Ga5N4Sb (R3m), +1% biaxial strain in the (0001) plane
functional: rev-vdW-DF2
calculated band gap: 0.0 eV

D03 Fe3Al, +2% biaxial strain in (111), no Poisson relaxation
functional: LDA
calculated band gap: 0.0 eV
experiment: unstrained Fe3Al (Fm-3m): band gap 0 eV (metallic, no gap)

cubic Np1 P1 (Fm-3m, cubic)
functional: LDA
net moment: 1.7 μB per atom

monoclinic Al1 Ga1 In1 Sb3 (Cm, monoclinic), uniaxially strained by +3% along [001]
functional: PBEsol
remark: without LO-TO splitting
top optical phonon: 305 cm⁻¹